Calculated properties

Formula	Case	Method	Remark	Log10 of the uptake rate on H-terminated SiGe over that on SiO2 (150 °C)
Si0.5Ge0.5(100)-(2×1), with one H on each dimer atom versus amorphous SiO2 with 4.1 OH per nm²	initial uptake of tricarbonyl(trimethylenemethane)ruthenium after the inhibitor (dimethylamino)trimethylsilane (100 Pa; a layer with a one-molecule gap in each cell wherever it stays), precursor at 10 Pa	transition-state theory on r2SCAN+rVV10 (no better than guessing on published processes)	this method missed its lab check on sticking probabilities; first steps on ideal surfaces, not a film's selectivity; one patch of a glass that a learned potential made; the reference surface relaxed to a lower form; the slab has a lower form; this approach missed its lab check on selectivity; uptake on H-terminated SiGe is rough; uptake on SiO2 is rough	0.4